First-principles data

The Al_i defect in Pt3Ni2 (P-1) was studied in r²SCAN, where its change of the cell's net moment with one Al atom added equals -1.55 μB.